DFT results

| crystal | system | theory | remark | result |
|---|---|---|---|---|
| adsorbate-free Ir (111) facet | Cl atom (in ClP; bonded to P) of reacted PCl3 (split into ClP (on Ir) and 2 × Cl (on Ir)), adsorbate coverage of 0.98 per nm² | r2SCAN ΔSCF on r2SCAN+rVV10 geometries | its lab check passed, but had no case like this; other products may be lower | core-level Cl 2p3/2 binding energy (from the Fermi level, calibrated to one measured line) 198.85 eV |
| adsorbate-free CoSi₂(111) cut to expose an intact Si-Co-Si sandwich layer | Cl atom (in Cl3Ta; bonded to Ta, and to Co and Si of the surface) of reacted TaCl5 (split into Cl3Ta (on Co and Si), Cl (on Si) and Cl (on Co and Si)), adsorbate coverage of 0.91 per nm² | r2SCAN ΔSCF on r2SCAN+rVV10 geometries | its lab check passed, but had no case like this; other products may be lower | core-level Cl 2p3/2 binding energy (from the Fermi level, calibrated to one measured line) 199.37 eV |
| bare α-Al2O3(0001) | Cl atom (bonded to Al, and to Al of the surface; one of 3 alike) of intact adsorbed AlCl3, coverage 0.73 per nm² | r2SCAN ΔSCF on r2SCAN+rVV10 geometries | its lab check passed, but had no case like this | core-level Cl 2p3/2 binding energy (from the vacuum level of the adsorbate-free surface, calibrated to one measured line) 204.99 eV |
| 0.5 ML O(3-fold hollow)/Mo(110)-(2×1) | Cl atom (bonded to 3 Mo of the surface) of reacted HfCl4 (split into Cl3Hf (on Mo and O) and Cl (on Mo)), adsorbate coverage of 0.89 per nm² | RPBE ΔSCF on r2SCAN+rVV10 geometries | its lab check passed, but had no case like this; other products may be lower | core-level Cl 2p3/2 binding energy (from the Fermi level, calibrated to one measured line) 198.89 eV |
| pristine p(2×2)-reconstructed Si(100) with buckled dimers | Cl atom (in Cl2HSi; bonded to Si; one of 2 alike) of reacted SiHCl3 (split into Cl2HSi (on Si) and Cl (on Si)), adsorbate coverage of 0.85 per nm² | PBEsol ΔSCF on r2SCAN+rVV10 geometries | its lab check passed, but had no case like this; other products may be lower | core-level Cl 2p3/2 binding energy (from the vacuum level of the adsorbate-free surface, calibrated to one measured line) 204.72 eV |
| amorphous HfO₂ bearing 6.7 OH groups per square nanometer | Cl atom (bonded to Hf of the surface) of reacted SiCl4 (split into Cl3Si (on O) and Cl (on Hf)), adsorbate coverage of 0.84 per nm² | r2SCAN ΔSCF on r2SCAN+rVV10 geometries | its lab check passed, but had no case like this; one small patch, and a learned potential made the glass; other products may be lower | core-level Cl 2p3/2 binding energy (from the vacuum level of the adsorbate-free surface, calibrated to one measured line) 202.20 eV |
| bare Ru(0001) | Cl atom (bonded to 3 Ru of the surface) of reacted AlMe2Cl (split into CH3Al (on Ru), CH3 (on Ru) and Cl (on Ru)), coverage 0.99 per nm² | r2SCAN ΔSCF on r2SCAN+rVV10 geometries | its lab check passed, but had no case like this; other products may be lower | core-level Cl 2p3/2 binding energy (from the Fermi level, calibrated to one measured line) 198.89 eV |
| OH-terminated α-cristobalite SiO₂(101) bearing 4.9 single Si–OH groups per square nanometer | Cl atom (in AlCl; bonded to Al) of reacted AlCl (turned into AlClHO (with OH from the slab, on O and Si)), adsorbate coverage of 0.61 per nm² | HSE06 ΔSCF on r2SCAN+rVV10 geometries | its lab check passed, but had no case like this; other products may be lower | core-level Cl 2p3/2 binding energy (from the vacuum level of the adsorbate-free surface, calibrated to one measured line) 204.67 eV |